Formula, Space group, System, Method, Remark, Result
ZrTi3O8, "Cmmm, orthorhombic", +1.5% shear strain between [100] and [010], DFT (LDA), -, average distance from each atom to its closest neighbor 1.945 Å; minimum first-shell coordination distance d_min of O 1.918 Å; first-shell O bond distance (max.) 2.060 Å
GeBiSb3Te7, "P3m1, trigonal", "+1.5% biaxial strain in the (0001) plane, other dimensions held", rev-vdW-DF2, -, average distance from each atom to its closest neighbor 3.065 Å; minimum first-shell coordination distance d_min of Sb 3.046 Å; first-shell Sb bond distance (max.) 3.221 Å
beta-HgS, F-43m, on the lattice of CdS, DFT-PBEsol, -, average distance from each atom to its closest neighbor 2.526 Å; ⟨d⟩ from the Hg site to its 4 NNs 2.526 Å
HfTiN2O, "Cm, monoclinic", +2.25% shear strain between [100] and [010], DFT-PBEsol, "doubtful: the cells may differ in a second way, such as a distortion that only some of them made, so their differences needn't come from the stated change", average distance from each atom to its closest neighbor 2.001 Å; minimum first-shell coordination distance d_min of Ti 1.848 Å; first-shell Ti bond distance (max.) 2.289 Å
InGaPSb, "P3m1, trigonal", +4.5% shear strain between [1-100] and [11-20], DFT-PBEsol, -, average distance from each atom to its closest neighbor 2.537 Å; minimum first-shell coordination distance d_min of Ga 2.476 Å; first-shell Ga bond distance (max.) 2.658 Å
HfSSe, -, two-dimensional (2D) nanosheet, DFT (LDA), -, average distance from each atom to its closest neighbor 2.543 Å; vertical distance between the top and bottom atoms 3.184 Å; unit-cell edge length a 3.621 Å; b 6.263 Å; ⟨d⟩ from the Hf site to its 6 NNs 2.572 Å
beta-MgCl2, -, "+1.5% biaxial strain in the (0001) plane, other dimensions held", r2SCAN+D3(BJ), -, average distance from each atom to its closest neighbor 2.514 Å; minimum first-shell coordination distance d_min of Cl 2.514 Å; first-shell Cl bond distance (max.) 2.514 Å
Li2NbVF6, "R3, rhombohedral", +2.25% shear strain between [0001] and [11-20], DFT-PBEsol, doubtful, average distance from each atom to its closest neighbor 1.979 Å; minimum first-shell coordination distance d_min of Li 1.932 Å; first-shell Li bond distance (max.) 2.131 Å
YCl3, -, sheet, DFT-PBEsol, -, average distance from each atom to its closest neighbor 2.626 Å; vertical distance between the top and bottom atoms 2.976 Å; unit-cell edge length a 6.848 Å; ⟨d⟩ from the Y site to its 6 NNs 2.626 Å
NbWSe3S, -, "two-dimensional (2D) nanosheet, +0.8% biaxial strain in its plane", DFT-PBEsol, -, average distance from each atom to its closest neighbor 2.484 Å; vertical distance between the top and bottom atoms 3.378 Å; minimum first-shell coordination distance d_min of S 2.408 Å; first-shell S bond distance (max.) 2.456 Å
Ba2ZrPbO6, "Fm-3m, cubic", "-3% biaxial strain in the (001) plane, other dimensions held", DFT-PBE, -, average distance from each atom to its closest neighbor 2.237 Å; minimum first-shell coordination distance d_min of O 2.041 Å; first-shell O bond distance (max.) 2.187 Å
W4C3, "R-3m, rhombohedral", on the lattice of Nb4C3, DFT-PBEsol, -, average distance from each atom to its closest neighbor 2.179 Å; first-shell ⟨d⟩ at the W site 2.204 Å
GeSb2Se4, -, sheet, DFT-PBEsol, -, average distance from each atom to its closest neighbor 2.756 Å; vertical distance between the top and bottom atoms 10.29 Å; unit-cell edge length a 3.944 Å; ⟨d⟩ from the Sb site to its 6 NNs 2.869 Å
NbMoRu6, "P4/mmm, tetragonal", "+3% biaxial strain in the (001) plane, other dimensions held", DFT-r2SCAN, -, average distance from each atom to its closest neighbor 2.748 Å; minimum first-shell coordination distance d_min of Ru 2.729 Å; first-shell Ru bond distance (max.) 2.806 Å
CdTeMoO6, -, "two-dimensional (2D) nanosheet, +1.5% biaxial strain in its plane", DFT (LDA), -, average distance from each atom to its closest neighbor 1.844 Å; vertical distance between the top and bottom atoms 7.532 Å; minimum first-shell coordination distance d_min of Mo 1.684 Å; first-shell Mo bond distance (max.) 1.853 Å
Ir2CoNi5Si8, "Pm, monoclinic", "+2% uniaxial strain along [010], other dimensions held", DFT-PBE, -, average distance from each atom to its closest neighbor 2.320 Å; minimum first-shell coordination distance d_min of Co 2.279 Å; first-shell Co bond distance (max.) 2.884 Å